Calculated properties

- monoclinic WMoSSe3 (Cm), +1.8% shear strain between [010] and [100]: PBE+D3(BJ) mean NN distance 2.467 Å, shortest Se–X distance (X in the first shell) 2.523 Å, maximum first-shell bond length around selenium 2.538 Å
- SnHgSeTe, ultrathin sheet: rev-vdW-DF2 mean NN distance 2.899 Å, thickness t measured between outermost atomic centres 10.04 Å, lattice parameter along the a axis 4.166 Å, average distance from the Hg site to its 3 nearest neighbors 2.944 Å